First-principles data

Q: What does PBEsol give for GeScBiTe4 [I-4m2, tetragonal] (remark: doubtful: the cell and its end members may not have kept one structure)?
A: The energy of mixing from GeSc2Te4 and GeBi2Te4 in the I-4m2 structure is 24.46 meV/atom.